Simulation summary

Task: estimate the an independent-particle absorption spectrum with spin-orbit coupling (r2SCAN, with HSE06's shift) result for Bi2SrO6 (#162) (gap: HSE06, wavelength: 589, thickness: 500).
Answer: calculated optical absorption edge minus bandgap (with SOC) 0.24 eV, refractive index at 589 nm including spin-orbit coupling 2.10 and birefringence Δn at 589 nm including spin-orbit coupling 0.085

Task: estimate the an independent-particle absorption spectrum with spin-orbit coupling (r2SCAN, with G0W0's shift) result for Zn2Si2SbAs3 (#5) (gap: G0W0, wavelength: 589, thickness: 500).
Answer: calculated optical absorption edge minus bandgap (with SOC) 0.23 eV, refractive index at 589 nm including spin-orbit coupling 3.93 and birefringence Δn at 589 nm including spin-orbit coupling 0.204

Q: What does an independent-particle absorption spectrum with spin-orbit coupling (r2SCAN, with HSE06's shift) give for Pb4(CO3)Br6·H2O (#11) (gap: HSE06, wavelength: 589, thickness: 500)?
A: The calculated optical absorption edge minus bandgap (with SOC) is 0.04 eV, the refractive index at 589 nm including spin-orbit coupling is 2.45 and the birefringence Δn at 589 nm including spin-orbit coupling is 0.091.

Task: estimate the an independent-particle absorption spectrum with spin-orbit coupling (r2SCAN, with HSE06's shift) result for Ag2HgGeSe2S2 (C2) (gap: HSE06, wavelength: 589, thickness: 500).
Answer: calculated optical absorption edge minus bandgap (with SOC) 0.10 eV, refractive index at 589 nm including spin-orbit coupling 3.11 and birefringence Δn at 589 nm including spin-orbit coupling 0.086